DFT results

We ran PET-OMAD-S (machine-learned potential) on Hf1 N2 Ta1 (C2/m, monoclinic) and found that its formation energy from the elements is -1.3 eV/atom.

We ran PET-OMAD-S (machine-learned potential) on Se1 Te1 (P4/mmm, tetragonal) (ε_[110] = -2.25%, uniaxial) and found that its volume is 26 A^3/atom.